{"compound": "CaSnO3", "system": "(110)-oriented film, about 12 Å thick (on the ordered crystal's own axes)", "method": "r2SCAN meta-GGA", "CBM depth below vacuum [eV]": 3.64}
{"compound": "Mg4SeTe3", "space_group": "R3m, #160", "system": "(11-20) face, 8.9 Å film", "method": "PBEsol+D3(BJ)", "CBM depth below vacuum [eV]": 3.24}